Calculated properties

| Formula | Space group | Case | Method | Total carbon spin population [electrons] | Total phosphorus spin population [electrons] | Total silicon spin population [electrons] | Total vanadium spin population [electrons] |
|---|---|---|---|---|---|---|---|
| 4H-SiC | P63mc | P on C's site next to vanadium (V, which isn't a vacancy) on Si's site, 4H polytype, charge 0, spin 1, on the quasi-cubic site of C and the quasi-cubic site of Si, about C3v symmetry | r2SCAN on HSE06 geometries | 0.11 | 0.03 | 0.18 | 1.68 |